Computed values

crystal; functional; remark; result
an amorphous solid of 54.8% PbO, 18.3% Bi2O3, 9.1% Al2O3, 17.8% SiO2 by moles; r2SCAN+rVV10; a learned potential made the glass; "harmonic phonon specific heat at 500 K 0.297 kJ/(kg K); harmonic phonon specific heat at 600 K 0.305 kJ/(kg K)"
amorphous Si70N30 (at.%, 2.607 g/cm3); r2SCAN+rVV10; a learned potential made the glass; "harmonic phonon specific heat at 100 K 0.235 kJ/(kg K); harmonic phonon specific heat at 150 K 0.399 kJ/(kg K); harmonic phonon specific heat at 200 K 0.533 kJ/(kg K); harmonic phonon specific heat at 250 K 0.636 kJ/(kg K); harmonic phonon specific heat at room temperature 0.715 kJ/(kg K); harmonic phonon specific heat at 400 K 0.823 kJ/(kg K)"